Computed values

Within DFT-LDA, tetragonal Al2Zn5Ca2 (P4/mmm) is found to have an atomic volume of 18 Å^3/atom.
Within HSE06 hybrid DFT, orthorhombic ZnAg2Br4 (Aem2) is found to have a calculated bandgap of 2.6 eV.